DFT results

Ru4Ir [No. 166], platinum substituting for iridium, substituted fraction x = 1/7; DFT-r2SCAN; N(E) within ~0.4 eV of E_F 0.976 states/eV per atom
VPd2Zn [No. 123], neutral zinc vacancy defect, 32-atom supercell; DFT-PBEsol; N(E) within ~0.4 eV of E_F 0.693 states/eV per atom
Zr3NbC4 [Cmmm]; DFT-r2SCAN; N(E) within ~0.4 eV of E_F 0.225 states/eV per atom
Nb2RhAl3 [No. 194], neutral rhodium-on-aluminum antisite, 36-atom supercell; r2SCAN+SOC; N(E) within ~0.4 eV of E_F 0.619 states/eV per atom
La5In2As [No. 140], antimony substituting for arsenic, substituted fraction x = 1/4; optPBE-vdW; N(E) within ~0.4 eV of E_F 1.063 states/eV per atom
NiCr2Te4 [No. 141]; DFT-r2SCAN (remark: doubtful); N(E) within ~0.4 eV of E_F 0.586 states/eV per atom; spin polarization around the Fermi energy 41.11 %; largest local magnetic moment (spin contribution) 3.216 Bohr magnetons
Pd3AuTe8 [C2/m]; r2SCAN+rVV10; N(E) within ~0.4 eV of E_F 0.484 states/eV per atom
TiCo2Al2 [I4/mmm], Zr substituting for Ti, 1 in 5; DFT-HSE06 (remark: doubtful: it relaxed to a cell whose proportions differ from the given one's by over 8%); N(E) within ~0.4 eV of E_F 0.346 states/eV per atom; spin polarization around the Fermi energy -11.99 %; M_tot per cell 20.19 Bohr magnetons; largest local magnetic moment (spin contribution) 1.846 Bohr magnetons